[Sn(HO<sub>2</sub>)<sub>3</sub>(OH)<sub>3</sub>]²⁻(aq), octahedral, singlet, ligand bound by 3 O, protonated at O ×3; ligand, in any protonation state: peroxide; ωB97M-V/SMD//B3LYP-D4 with no outer waters; q<sub>IAO</sub>(Sn): 1.88 e; IAO ligand charge q(HO<sub>2</sub>), mean per ligand: -0.71 e; mean IAO charge of the hydroxo ligands: -0.59 e; max q<sub>IAO</sub>(H): 0.387 e
[SnF(OH)<sub>3</sub>]²⁻(aq), seesaw geometry, singlet state; ωB97M-V/SMD//B3LYP-D4 with no outer waters; q<sub>IAO</sub>(Sn): 0.94 e; IAO charge on the F ligand: -0.83 e; mean IAO charge of the hydroxo ligands: -0.71 e; max q<sub>IAO</sub>(H): 0.357 e
[Sn(NH<sub>3</sub>)<sub>5</sub>]2+ cation in aqueous media, roughly square pyramidal, singlet; ωB97M-V/SMD//B3LYP-D4 with no outer waters; q<sub>IAO</sub>(Sn): 1.00 e; IAO group charge q(NH₃), mean per ammine ligand: 0.20 e; max q<sub>IAO</sub>(H): 0.343 e
[SnF(OH)<sub>2</sub>]⁻(aq), trig. pyramidal, 2S + 1 = 1; ωB97M-V/SMD//B3LYP-D4 with no outer waters; q<sub>IAO</sub>(Sn): 1.05 e; IAO charge on the F ligand: -0.74 e; mean IAO charge of the hydroxo ligands: -0.65 e; max q<sub>IAO</sub>(H): 0.371 e
[Sn(C<sub>2</sub>H<sub>6</sub>O<sub>7</sub>P<sub>2</sub>)(OH)<sub>2</sub>(H<sub>2</sub>O)<sub>2</sub>] dissolved in water, octahedral, singlet, ligand bound by 2 phosphoryl O, protonated at alcohol O and phosphoryl O ×2; ligand, in any protonation state: 1-hydroxyethane-1,1-diphosphonate; ωB97M-V/SMD//B3LYP-D4 with no outer waters; q<sub>IAO</sub>(Sn): 1.99 e; intrinsic atomic orbital charge on the 1-hydroxyethane-1,1-diphosphonate ligand: -1.36 e; mean IAO charge of the hydroxo ligands: -0.50 e; average intrinsic atomic orbital (IAO) charge per coordinated water molecule: 0.18 e; max q<sub>IAO</sub>(H): 0.454 e
[SnCl<sub>3</sub>]⁻(aq), trig. pyramidal, 2S + 1 = 1; ωB97M-V/SMD//B3LYP-D4 with no outer waters; q<sub>IAO</sub>(Sn): 0.79 e; average intrinsic atomic orbital (IAO) charge per Cl ligand: -0.60 e
[SnCl(H<sub>2</sub>O)<sub>5</sub>]³⁺ in aqueous solution, singlet octahedral complex; ωB97M-V/SMD//B3LYP-D4 with no outer waters; q<sub>IAO</sub>(Sn): 1.95 e; IAO charge on the Cl ligand: -0.34 e; average intrinsic atomic orbital (IAO) charge per coordinated water molecule: 0.28 e; max q<sub>IAO</sub>(H): 0.474 e
[SnF<sub>5</sub>(OH)]²⁻(aq), singlet octahedral complex; ωB97M-V/SMD//B3LYP-D4 with no outer waters; q<sub>IAO</sub>(Sn): 2.10 e; average intrinsic atomic orbital (IAO) charge per F ligand: -0.70 e; net charge of the coordinated OH group in the intrinsic atomic orbital basis: -0.60 e; max q<sub>IAO</sub>(H): 0.387 e